DFT results

- (110) C6H5Br3Se surface [C2/c], H-terminated, with H2Br2 beneath, from the bulk band edges: HSE06 hybrid DFT IP 6.89 eV
- (01-15) AgCoS2 surface [R-3m], terminated by half a plane of Ag, with S beneath, from the bulk band edges: HSE06 hybrid DFT IP 5.56 eV
- (110) AgGaSeS surface [Cc], Se-terminated, with Ga beneath, from the bulk band edges: HSE06 hybrid DFT IP 6.19 eV
- Ta3O7F [Cmmm], (100) surface, ending in 2 O over Ta3O3F, from the bulk band edges: r2SCAN meta-GGA IP 7.77 eV
- (100) Tl2Au2P2Se6 surface [C2/m], Tl-terminated, with Se and 2 Se beneath, from the bulk band edges: HSE06 hybrid DFT IP 5.19 eV
- (01-18) GaAlAsP surface [R3m], GaAlAsP-terminated, with GaAlAsP beneath, from the bulk band edges: HSE06 hybrid DFT IP 5.72 eV
- Lu3AlO6 [R-3], (10-11) surface, ending in half a plane of Lu over O, from the bulk band edges: HSE06 hybrid DFT IP 6.06 eV
- (100) MgCdS2 surface [P-4m2], MgCdS2-terminated, with MgCdS2 beneath, from the bulk band edges: r2SCAN meta-GGA IP 6.43 eV
- (111) Cu2ZnO4 surface [Fd-3m], terminated by half a plane of Cu, with O beneath, from the bulk band edges: r2SCAN meta-GGA IP 6.33 eV
- (100) CaGe(PO4)2 surface [C2/c], terminated by half a plane of Ca, with O beneath, from the bulk band edges: HSE06 hybrid DFT IP 5.95 eV
- SbO(SO4) [P-1], (100) surface, ending in O over S, O, 2 O and O, from the bulk band edges: r2SCAN meta-GGA IP 8.33 eV
- Zn2MoO4(SeO3) [P21], (101) surface, ending in O over O, Se (out of MoOSe), MoO (out of MoOSe), 2 O, ZnO2 and Zn, from the bulk band edges: HSE06 hybrid DFT IP 9.47 eV
- (20-1) brannerite-type MgV2O6 surface, O-terminated, with V beneath, from the bulk band edges: r2SCAN meta-GGA IP 9.51 eV
- (11-1) InF2 surface [C2/c], F-terminated, with half a plane of In and F beneath, from the bulk band edges: HSE06 hybrid DFT IP 5.79 eV
- (112) Ag2BeSiS4 surface [I-4], terminated by half a plane of S, with Ag2BeSi beneath, from the bulk band edges: HSE06 hybrid DFT IP 6.54 eV
- (100) SrGeO3 surface [Pm-3m], terminated by half a plane of SrO, with GeO2 beneath, from the bulk band edges: r2SCAN meta-GGA IP 5.20 eV
- (10-11) α-Cr2O3 surface, O-terminated, with Cr, O and Cr beneath, from the bulk band edges: r²SCAN+U IP 6.29 eV
- (001) Ca2CrHfO6 surface [P2_1/c], terminated by 2 O, with CrHf beneath, from the bulk band edges: HSE06 hybrid DFT IP 6.83 eV
- Ag2CdSiTe2Se2 [C2], (100) surface, ending in half a plane of Ag over Te, from the bulk band edges: r²SCAN+rVV10 IP 4.97 eV
- (100) Ba2BiInS5 surface [Cmc2_1], Ba2BiInS5-terminated, with Ba2BiInS5 beneath, from the bulk band edges: HSE06 hybrid DFT IP 5.27 eV
- (100) Mg14CdZnO16 surface [Pmmm], Mg6CdZnO8-terminated, with Mg8O8 beneath, from the bulk band edges: HSE06 hybrid DFT IP 4.59 eV
- (11-1) Y5GaS9 surface [P-1], Y5S9-terminated, with 2 Ga beneath, from the bulk band edges: HSE06 hybrid DFT IP 6.17 eV
- (110) LiBa3Ru2O9 surface [Cmcm], terminated by Li1.5Ba (out of Li2Ba2), with O beneath, from the bulk band edges: r2SCAN meta-GGA IP 3.70 eV
- Ba2ScInS5 [Cmc21], (100) surface, ending in Ba2ScInS5 over Ba2ScInS5, from the bulk band edges: r²SCAN+rVV10 IP 5.15 eV
- (100) As2S5 surface [Fdd2], terminated by S (out of AsS), with As (out of AsS) and S beneath, from the bulk band edges: HSE06 hybrid DFT IP 6.45 eV
- (100) BaSnGeO5 surface [C2/c], O-terminated, with O and BaSnGeO beneath, from the bulk band edges: HSE06 hybrid DFT IP 7.47 eV
- TlNdP2S7 [P21/c], (010) surface, ending in S over TlS, from the bulk band edges: r²SCAN+rVV10 (remark: 4f levels left out) IP 6.05 eV
- (001) Ta2Co2AlSb surface [I-42d], terminated by half a plane of Co, with Ta2AlSb beneath, from the bulk band edges: r2SCAN meta-GGA IP 4.20 eV
- (1-11) In2CrTiF8 surface [P-1], terminated by half a plane of In2F2, with F, F, F, CrTi, F, F, F and In2F2 beneath, from the bulk band edges: HSE06 hybrid DFT IP 5.12 eV
- (111) SrCa5O6 surface [C2/m], Ca2O2-terminated, with SrCaO2 beneath, from the bulk band edges: HSE06 hybrid DFT IP 4.90 eV
- BaCa2Sb2 [P-3m1], (10-10) surface, ending in half a plane of Ba over CaSb, from the bulk band edges: HSE06 hybrid DFT IP 3.28 eV
- (112) AgGaGeO4 surface [I-4], terminated by half a plane of O, with AgGaGe beneath, from the bulk band edges: HSE06 hybrid DFT IP 7.35 eV